| compound | symmetry | case | functional | remark | result |
|---|---|---|---|---|---|
| ordered BaZr0.5Ti0.5O3 | Amm2, orthorhombic | [100] axis strained uniaxially by -0.5% | PET-MAD-S 1.6 (machine-learned potential) | - | energy relative to the unstrained cell 0.282 meV/atom; uniaxial stress, positive in tension -1.236 GPa |
| Ba3Ti2SnO9 | Cmmm, orthorhombic | under uniaxial strain of +2.4% in the [100] direction, other dimensions fixed | rigid-ion Morse (force field) | - | energy relative to the unstrained cell 6.755 meV/atom; uniaxial stress, positive in tension 6.636 GPa |
| Nb2CN | R-3m, rhombohedral | [0001] axis strained uniaxially by +1.6% | PET-MAD-S 1.6 (machine-learned potential) | - | energy relative to the unstrained cell 2.438 meV/atom; uniaxial stress, positive in tension 4.320 GPa |
| CoNiO2 | P2/m | +2.4% biaxial strain in the (001) plane, other dimensions held | rigid-ion Morse (force field) | doubtful: it relaxed to a cell whose proportions differ from the given one's by over 8% | energy relative to the unstrained cell 12.48 meV/atom; mean in-plane stress, positive in tension 8.236 GPa |
| ordered SnGeTe2.25S0.75 | P1, triclinic | [100] axis strained uniaxially by -4.5% | rVV10 | - | energy relative to the unstrained cell 8.247 meV/atom; uniaxial stress, positive in tension -1.794 GPa |
| ordered W0.25Mo0.75N | P3m1, trigonal | (0001) biaxial strain, ε = -0.8% | PET-OMat-S (machine-learned potential) | - | energy relative to the unstrained cell 2.917 meV/atom; mean in-plane stress, positive in tension -5.855 GPa |
| half-Heusler LiMgP | - | under uniaxial strain of +1% in the [110] direction, other dimensions fixed | r2SCAN meta-GGA | - | energy relative to the unstrained cell 0.657 meV/atom; uniaxial stress, positive in tension 1.181 GPa |
| In5Ga2P4As3 | R3m | +2% biaxial strain in the (11-20) plane | GFN1-xTB (tight binding) | - | energy relative to the unstrained cell 6.778 meV/atom; mean in-plane stress, positive in tension 2.150 GPa |
| Hf2TiVO8 | P2, monoclinic | under uniaxial strain of +2.4% in the [010] direction, other dimensions fixed | MACE-MPA-0 (machine-learned potential) | - | energy relative to the unstrained cell 6.077 meV/atom; uniaxial stress, positive in tension 6.139 GPa |
| alpha-CsCl | Pm-3m | +1% biaxial strain in the (111) plane | revPBE+D3 | - | energy relative to the unstrained cell 0.839 meV/atom; mean in-plane stress, positive in tension 0.334 GPa |
| ordered Mg0.5Zn0.5Se | P3m1, trigonal | [0001] axis strained uniaxially by +0.75% | PBEsol+D3 | - | energy relative to the unstrained cell 0.329 meV/atom; uniaxial stress, positive in tension 0.563 GPa |
| GdZnPO | R-3m, rhombohedral | [1-100] axis strained uniaxially by +0.5% | MACE-MPA-0 (machine-learned potential) | - | energy relative to the unstrained cell 0.184 meV/atom; uniaxial stress, positive in tension 0.686 GPa |
| chalcopyrite copper gallium ditelluride | - | (001) biaxial strain, ε = +0.8% | r2SCAN+D3(BJ)-ATM | - | energy relative to the unstrained cell 0.753 meV/atom; mean in-plane stress, positive in tension 0.577 GPa |
| In2O3 | R-3 | +3.6% shear strain between [0001] and [11-20] | MACE-MPA-0 (machine-learned potential) | - | energy relative to the unstrained cell 2.550 meV/atom; shear stress 1.615 GPa |
| MgSnAs2 | R3m, rhombohedral | [11-20] axis strained uniaxially by -0.75% | PET-MAD-S 1.6 (machine-learned potential) | - | energy relative to the unstrained cell 0.267 meV/atom; uniaxial stress, positive in tension -0.431 GPa |
| WReS3Se | - | sheet, +1.5% uniaxial strain in its plane, at right angles to a shortest lattice vector | MACE-MPA-0 (machine-learned potential) | - | energy relative to the unstrained cell 2.153 meV/atom; uniaxial stress, positive in tension 1.530 N/m |
| LuF3 | P-3c1 | +3.6% uniaxial strain along [0001] | MACE-MPA-0 (machine-learned potential) | - | energy relative to the unstrained cell 7.203 meV/atom; uniaxial stress, positive in tension 5.295 GPa |
| ordered Cd0.75Zn0.25Te0.5Se0.5 | Cmm2, orthorhombic | (010) in-plane biaxial strain of +1%, no out-of-plane cell relaxation | Stillinger-Weber (force field) | - | energy relative to the unstrained cell 2.175 meV/atom; mean in-plane stress, positive in tension 1.168 GPa |
| ordered Ga0.5Al0.5N | P3m1, trigonal | (10-10) biaxial strain, ε = +0.5% | DFT-LDA | - | energy relative to the unstrained cell 0.699 meV/atom; mean in-plane stress, positive in tension 2.061 GPa |
| ZrTiSe4 | I-4m2 | +3% biaxial strain in the (001) plane | DFT-LDA | - | energy relative to the unstrained cell 23.63 meV/atom; mean in-plane stress, positive in tension 5.316 GPa |
| rock-salt PbSe | Fm-3m | -3% uniaxial strain along [111], other dimensions held | GFN1-xTB (tight binding) | - | energy relative to the unstrained cell 8.943 meV/atom; uniaxial stress, positive in tension -3.730 GPa |
| ordered Si0.5Ge0.375Sn0.125 | Pm, monoclinic | (001) biaxial strain, ε = -1% | PET-OMat-S (machine-learned potential) | - | energy relative to the unstrained cell 2.229 meV/atom; mean in-plane stress, positive in tension -1.547 GPa |
| Ba2NbZrO6 | P4/mmm, tetragonal | (100) biaxial strain, ε = -1.5% | SevenNet-0 (machine-learned potential) | - | energy relative to the unstrained cell 6.710 meV/atom; mean in-plane stress, positive in tension -4.957 GPa |
| Mg2AsCl | R3m, rhombohedral | [0001] axis strained uniaxially by +2.25% | PET-OMAD-S+D3(BJ) (machine-learned potential) | doubtful: it relaxed to a cell whose proportions differ from the given one's by over 8% | energy relative to the unstrained cell 0.923 meV/atom; uniaxial stress, positive in tension 0.518 GPa |